{"compound": "Ta₂Zr₃C₂N₂ (10-13) surface", "space_group": "P-3m1", "method": "r²SCAN", "surface energy [J m⁻²]": 1.89}
{"compound": "Cu(NO3)2", "space_group": "Pbca", "system": "(101) surface", "method": "r2SCAN+U+rVV10", "surface energy [J m⁻²]": 0.29}
{"compound": "Th2TaVN6", "space_group": "P21/c", "system": "(11-2) surface", "method": "r²SCAN", "surface energy [J m⁻²]": 1.31}
{"compound": "Zn₄NH₄O₂F₅ (100) surface", "space_group": "Pm", "method": "r²SCAN", "surface energy [J m⁻²]": 0.41}
{"compound": "CsB₂C₄N (100) surface", "space_group": "Amm2", "method": "r2SCAN+rVV10", "remark": "may be polar", "surface energy [J m⁻²]": 0.67}
{"compound": "SnCa₂S₄ (120) surface", "space_group": "Pnma", "method": "r2SCAN+rVV10", "remark": "perhaps lowered by a distortion", "surface energy [J m⁻²]": 0.64}
{"compound": "FeGe₁₆Si₆O₄₈P (01-1) surface", "space_group": "P1", "method": "r²SCAN", "surface energy [J m⁻²]": 1.26}
{"compound": "RhAl₄F₁₅ (10-14) surface", "space_group": "R32", "method": "r²SCAN", "remark": "may be polar", "surface energy [J m⁻²]": 1.28}
{"compound": "PdLa₂CaO₆ (112) surface", "space_group": "P2₁/c", "method": "r²SCAN", "surface energy [J m⁻²]": 1.23}
{"compound": "Ru₂Ni₁₃Y₃ (100) surface", "space_group": "Cmmm", "method": "r²SCAN", "surface energy [J m⁻²]": 2.13}
{"compound": "AuHgTeI (001) surface", "space_group": "Pmma", "method": "r2SCAN+rVV10", "surface energy [J m⁻²]": 0.29}
{"compound": "SnSc₂CsTe₂ (01-11) surface", "space_group": "P-3m1", "method": "r²SCAN", "surface energy [J m⁻²]": 0.28}
{"compound": "NiScEr (112) surface", "space_group": "Pnma", "system": "spin-unpolarized", "method": "r²SCAN", "surface energy [J m⁻²]": 1.31}
{"compound": "GaBe₂Si₂N₅ (111) surface", "space_group": "C222₁", "method": "r²SCAN", "remark": "may be polar", "surface energy [J m⁻²]": 2.77}
{"compound": "Lu₃As₅O₁₂ (3-1-21) surface", "space_group": "R3", "method": "r²SCAN", "surface energy [J m⁻²]": 0.75}
{"compound": "CdHg₃Se₄ (120) surface", "space_group": "Pmn2₁", "method": "r2SCAN+rVV10", "surface energy [J m⁻²]": 0.30}